Calculations on a Sn–Nb defect pair (Sn_{Hf}–Nb_{Hf}) in monoclinic HfO2 (P2_1/c) (charge +1) with r2SCAN (remark: such values missed their lab check) yield an initial-state O 1s core-level binding energy shift relative to the pristine crystal for an atom 3.0 Å from the defect center of 0.65 eV, an oxygen 1s initial-state core-level shift (CLS) in binding energy with respect to the pristine crystal, for the one atom with the lower value among 2 inequivalent types 3.1 Å from the center of the defect of 0.31 eV, an initial-state O 1s core-level shift (CLS, binding-energy scale) from pristine bulk for one atom in the shell 3.1 Å from the defect center, higher in value of the shell's 2 site classes of 0.41 eV, an initial-state O 1s core-level binding energy shift relative to the pristine crystal for an atom 3.3 Å from the defect center of 0.22 eV, an initial-state O 1s core-level binding energy shift relative to the pristine crystal for an atom 3.7 Å from the defect center of 0.53 eV and an initial-state O 1s core-level binding energy shift relative to the pristine crystal for an atom 3.8 Å from the defect center of 0.28 eV.

With r2SCAN, we obtain for a N–Ge defect pair (N_{O}–Ge_{Y}) in cubic Y2O3 (Ia-3) (charge 0, on the Y site with 6 O at 2.25 to 2.33 Å) (remark: such values missed their lab check) an initial-state O 1s core-level binding energy shift relative to the pristine crystal for an atom 2.3 Å from the defect center of 0.74 eV, an initial-state O 1s core-level binding energy shift relative to the pristine crystal for an atom 2.4 Å from the defect center of 0.77 eV, an initial-state O 1s core-level binding energy shift relative to the pristine crystal for an atom 2.5 Å from the defect center of 0.75 eV, an initial-state O 1s core-level binding-energy shift relative to the perfect crystal, averaged over 2 atoms 2.8 Å from the defect center of -0.53 eV, an initial-state O 1s core-level binding-energy shift relative to the perfect crystal, averaged over 2 atoms 3.6 Å from the defect center of -0.03 eV and an initial-state O 1s core-level binding energy shift relative to the pristine crystal for an atom 3.7 Å from the defect center of -0.04 eV.

With r2SCAN, we obtain for B on Be's site next to B on Be's site in wurtzite BeO (P63mc) (charge 0) (remark: such values missed their lab check) an initial-state O 1s core-level binding energy shift relative to the pristine crystal for an atom 1.7 Å from the defect center of -0.68 eV, an initial-state O 1s core-level binding-energy shift relative to the perfect crystal, averaged over 2 atoms 1.9 Å from the defect center of 0.86 eV, an initial-state O 1s core-level binding-energy shift relative to the perfect crystal, averaged over 2 atoms 2.1 Å from the defect center of 0.61 eV, an initial-state O 1s core-level binding energy shift relative to the pristine crystal for an atom 2.3 Å from the defect center of 0.75 eV and an initial-state O 1s core-level binding energy shift relative to the pristine crystal for an atom 3.6 Å from the defect center of -1.90 eV.

Calculations on a Zr–Zn defect pair (Zr_{In}–Zn_{In}) in cubic In2O3 (charge 0, on the In site with 6 O at 2.18 Å and the In site with 6 O at 2.13 to 2.23 Å) with r2SCAN (remark: such values missed their lab check) yield an initial-state O 1s core-level binding energy shift relative to the pristine crystal for an atom 3.1 Å from the defect center of 0.11 eV, an initial-state O 1s core-level binding energy shift relative to the pristine crystal for an atom 3.5 Å from the defect center of -0.33 eV, an initial-state O 1s core-level binding energy shift relative to the pristine crystal for an atom 3.6 Å from the defect center of -0.33 eV and an initial-state O 1s core-level binding energy shift relative to the pristine crystal for an atom 3.7 Å from the defect center of 0.06 eV.

Calculations on an Y–La defect pair (Y_{Zr}–La_{Zr}) in ordered Hf0.5Zr0.5O2 (Pc) (polar orthorhombic phase, Hf and Zr in alternate (001) planes, charge 0) with r2SCAN (remark: such values missed their lab check) yield an oxygen 1s initial-state core-level shift (CLS) in binding energy with respect to the pristine crystal, for the one atom with the lower value among 2 inequivalent types 4.2 Å from the center of the defect of -0.22 eV, an initial-state O 1s core-level shift (CLS, binding-energy scale) from pristine bulk for one atom in the shell 4.2 Å from the defect center, higher in value of the shell's 2 site classes of -0.13 eV and an initial-state O 1s core-level binding energy shift relative to the pristine crystal for an atom 5.7 Å from the defect center of 0.25 eV.

Calculations on S on O's site next to Zr on Si's site in alpha-quartz SiO2 (P3221) (charge +2) with r2SCAN (remark: such values missed their lab check) yield an initial-state O 1s core-level shift (CLS, binding-energy scale) from pristine bulk for one atom in the shell 4.1 Å from the defect center, higher in value of the shell's 2 site classes of 1.95 eV, an initial-state O 1s core-level binding energy shift relative to the pristine crystal for an atom 4.2 Å from the defect center of 2.93 eV, an initial-state Si 2p core-level binding energy shift relative to the pristine crystal for an atom 4.9 Å from the defect center of 2.30 eV and an initial-state Si 2p core-level binding energy shift relative to the pristine crystal for an atom 5.2 Å from the defect center of 1.96 eV.

With r2SCAN, we obtain for a N–Al defect pair (N_{O}–Al_{La}) in hexagonal La2O3 (charge -1, on the O site with 4 La at 2.37 to 2.45 Å) (remark: such values missed their lab check) an initial-state O 1s core-level binding energy shift relative to the pristine crystal for an atom 4.3 Å from the defect center of -0.41 eV.